Computed values

At the N12 level, Ga8Te5SeS2 [Pm, #6] (remark: doubtful: it includes the strain energy of another functional's geometry) shows a mixing enthalpy with respect to Pm Ga8Te5Se3 and Pm Ga8Te5S3 of 1.277 meV/atom.